Task: estimate the PBEsol result for NbMo$_3$C$_2$N$_2$ (No. 156) (+1.6% uniaxial strain along [11-20]).
Answer: cell volume per atom 10.4 Å³ per atom